Formula & Space group & Functional & Shear modulus [GPa] & E [GPa] \\
\hline
NdNiSnH & #62 & r2SCAN+rVV10 & 54 & 135 \\